DFT results

* orthorhombic CoNiGe2 [Pmc2_1, orthorhombic], [100], [010] shear strain component = +2.25%: PBE average distance from each atom to its closest neighbor 2.344 Å, d_min(Co–first shell) 2.340 Å, maximum first-shell bond length around cobalt 2.930 Å